First-principles data

PBEsol on HSE06 geometries gives the Ta–Y complex (Ta_{Hf}–Y_{Hf}) in HfZrO₄ (Pc) (polar orthorhombic phase, Hf and Zr in alternate (001) planes, charge +1, spin 1/2, about C1 symmetry, nucleus: Ta with 7 O at 1.93 to 2.20 Å, part of the defect, 4.32 Å from the atom with the most spin) (remark: a lower, rearranged state exists) a N↑ − N↓ in the atom's Voronoi cell of 0.000 electrons. PBEsol on HSE06 geometries gives the Si–H complex (Si_{B}–Hᵢ) in c-BN (charge +1, spin 1/2, about C3v symmetry, nucleus: Si with 1 H at 1.63 Å and 4 N at 1.70 Å, part of the defect, 1.63 Å from the atom with the most spin) (remark: this charge is never the stable one) a N↑ − N↓ in the atom's Voronoi cell of 0.037 electrons. r²SCAN on HSE06 geometries predicts that a Zn atom occupying a La lattice site (Zn_{La}) in hexagonal La₂O₃ (charge +2, spin 3/2, about C3v symmetry, nucleus: La with 7 O at 2.32 to 2.78 Å, 5.33 Å from the atom with the most spin, mean of 3 alike) (remark: a lower, rearranged state exists; the ground state is unsure) has a N↑ − N↓ in the atom's Voronoi cell of 0.001 electrons. DFT-HSE06 gives the N–vacancy complex (N_{O}–V_{Y}) in cubic Y₂O₃ (Ia-3) (charge 0, spin 1, on the Y site with 6 O at a mean 2.28 Å, about C1 symmetry, nucleus: Y with 6 O at 2.18 to 2.63 Å, 3.42 Å from the atom with the most spin, mean of 2 alike) a N↑ − N↓ in the atom's Voronoi cell of 0.008 electrons, a local s-channel spin population (PAW-sphere projection) of 0.001 electrons, an integrated p spin density inside the atomic PAW sphere of 0.005 electrons, an integrated d spin density inside the atomic PAW sphere of 0.005 electrons and a f-electron spin density integrated over the atomic PAW sphere of 0.001 electrons. r²SCAN on HSE06 geometries gives a Tc atom occupying an Al lattice site (Tc_{Al}) in sapphire (Al₂O₃) (charge +2, spin 1, about C1 symmetry, nucleus: Tc with 6 O at 1.85 to 1.99 Å, part of the defect and with the most spin) a N↑ − N↓ in the atom's Voronoi cell of 1.524 electrons. DD-PBE0 on HSE06 geometries gives Mg on Zr's site next to a vacancy of O in monoclinic ZrO2 (P21/c) (charge -1, spin 1/2, on the O site with 3 Zr at a mean 2.09 Å, about C1 symmetry, nucleus: Zr with 6 O at 2.05 to 2.26 Å, 3.43 Å from the atom with the most spin) a N↑ − N↓ in the atom's Voronoi cell of 0.257 electrons. DD-PBE0 on HSE06 geometries predicts that Sc on Si's site next to interstitial C in 4H-SiC (P63mc) (4H polytype, charge 0, spin 1/2, on the quasi-cubic site of Si, about Cs symmetry, nucleus: Si with 4 C at 1.75 to 1.86 Å, 2.82 Å from the atom with the most spin) has a N↑ − N↓ in the atom's Voronoi cell of 0.055 electrons. DFT-HSE06 predicts that the La–Li complex (La_{Hf}–Liᵢ) in monoclinic HfO₂ (charge +2, spin 1, about C1 symmetry, nucleus: Hf with 7 O at 2.01 to 2.38 Å and 1 Li at 2.78 Å, 3.96 Å from the atom with the most spin) has a N↑ − N↓ in the atom's Voronoi cell of -0.014 electrons, a local s-channel spin population (PAW-sphere projection) of -0.001 electrons and an integrated d spin density inside the atomic PAW sphere of -0.014 electrons. DD-PBE0 on HSE06 geometries predicts that the F–Ti complex (F_{O}–Ti_{Hf}) in zircon-type HfSiO₄ (charge -1, spin 1, about Cs symmetry, nucleus: Si with 4 O at 1.60 to 1.63 Å, 3.51 Å from the atom with the most spin) has a N↑ − N↓ in the atom's Voronoi cell of 0.004 electrons. DFT-HSE06 gives interstitial Mn (Mnᵢ) in diamond-cubic Ge (Fd-3m) (at the measured lattice, charge +2, spin 5/2, about Td symmetry, nucleus: Ge with 4 Ge at 2.45 to 2.52 Å and 1 Mn at 2.58 Å, 2.58 Å from the atom with the most spin, mean of 4 alike) a N↑ − N↓ in the atom's Voronoi cell of 0.033 electrons, a local s-channel spin population (PAW-sphere projection) of -0.001 electrons, an integrated p spin density inside the atomic PAW sphere of 0.009 electrons and an integrated d spin density inside the atomic PAW sphere of 0.004 electrons. PBEsol on HSE06 geometries gives a Ti atom occupying an Al lattice site (Ti_{Al}) in wurtzite AlN (charge -1, spin 1, about C3v symmetry, nucleus: Al with 4 N at 1.85 to 1.92 Å, 2.93 Å from the atom with the most spin, mean of 3 alike) a N↑ − N↓ in the atom's Voronoi cell of 0.028 electrons. DD-PBE0 on HSE06 geometries gives the Al–Ga complex (Al_{Sn}–Ga_{Sn}) in rutile SnO₂ (charge -1, spin 1/2, about Cs symmetry, nucleus: Sn with 6 O at 2.05 to 2.09 Å, 4.79 Å from the atom with the most spin, mean of 2 alike) a N↑ − N↓ in the atom's Voronoi cell of 0.000 electrons. DFT-HSE06 predicts that the C–Mg complex (C_{N}–Mg_{Si}) in β-Si₃N₄ (charge 0, spin 1/2, on the N site with 3 Si at a mean 1.73 Å, about C1 symmetry, nucleus: Si with 4 N at 1.63 to 1.99 Å, 2.9 Å from the atom with the most spin) has a N↑ − N↓ in the atom's Voronoi cell of 0.020 electrons, a local s-channel spin population (PAW-sphere projection) of 0.004 electrons, an integrated p spin density inside the atomic PAW sphere of 0.011 electrons and an integrated d spin density inside the atomic PAW sphere of 0.001 electrons. DFT-HSE06 gives the Si–vacancy complex (Si_{In}–V_{In}) in cubic InP (F-43m) (charge -1, spin 1/2, about C1 symmetry, nucleus: In with 4 P at 2.55 to 2.57 Å, 2.56 Å from the atom with the most spin) a N↑ − N↓ in the atom's Voronoi cell of 0.004 electrons, a local s-channel spin population (PAW-sphere projection) of -0.004 electrons, an integrated p spin density inside the atomic PAW sphere of -0.005 electrons and an integrated d spin density inside the atomic PAW sphere of 0.009 electrons. PBEsol on HSE06 geometries predicts that the Cd–Cd complex (Cd_{Ga}–Cd_{Ga}) in zinc-blende GaP (F-43m) (charge -1, spin 1/2, about C2v symmetry, nucleus: P with 4 Ga at 2.35 to 2.36 Å, 6.61 Å from the atom with the most spin, mean of 4 alike) has a N↑ − N↓ in the atom's Voronoi cell of 0.015 electrons. DFT-HSE06 gives the Zn–vacancy complex (Zn_{Ga}–V_{Ga}) in alpha-GaN (charge -1, spin 3/2, about C1 symmetry, nucleus: Ga with 4 N at 1.93 to 1.95 Å, 5.16 Å from the atom with the most spin) a N↑ − N↓ in the atom's Voronoi cell of -0.003 electrons, a local s-channel spin population (PAW-sphere projection) of -0.006 electrons, an integrated p spin density inside the atomic PAW sphere of -0.011 electrons and an integrated d spin density inside the atomic PAW sphere of 0.010 electrons. PBEsol on HSE06 geometries gives the Ga–Se complex (Ga_{Si}–Se_{Si}) in diamond cubic Si (Fd-3m) (charge 0, spin 1/2, about C3v symmetry, nucleus: Si with 3 Si at 2.34 Å and 1 Se at 2.49 Å, with the most spin, mean of 3 alike) (remark: probably depends on the cell's size) a N↑ − N↓ in the atom's Voronoi cell of 0.088 electrons. PBEsol on HSE06 geometries predicts that a Cr atom occupying a Si lattice site (Cr_{Si}) in zinc-blende SiGe (an ordered alloy, charge 0, spin 1, about Td symmetry, nucleus: Cr with 4 Ge at 2.48 Å, part of the defect and with the most spin) (remark: may be spin-contaminated) has a N↑ − N↓ in the atom's Voronoi cell of 2.914 electrons. r²SCAN on HSE06 geometries predicts that the Al–Mg complex (Al_{C}–Mg_{C}) in diamond (C) (charge 0, spin 1/2, about Cs symmetry, nucleus: C with 4 C at 1.53 to 1.55 Å, 2.43 Å from the atom with the most spin, mean of 4 alike) has a N↑ − N↓ in the atom's Voronoi cell of 0.021 electrons.